Computed values

We ran GFN1-xTB (tight binding) on Ga4NP2As in I-42m and found that its lowest ω_opt(Γ) (< 0 if imaginary) is 86.48 1/cm.
We ran GGA-PBEsol on L-Mg2NF (external pressure of 5 GPa) and found that its lowest ω_opt(Γ) (< 0 if imaginary) is 117.7 1/cm, its average κL at 300 K is 17.62 W m-1 K-1, its 300 K lattice thermal conductivity (LTC) transverse to the c axis is 20.00 W m-1 K-1, its c-axis lattice thermal conductivity at 300 K is 12.88 W m-1 K-1 and its orientation-averaged phonon thermal conductivity at 300 K for isotopically pure material is 18.04 W m-1 K-1.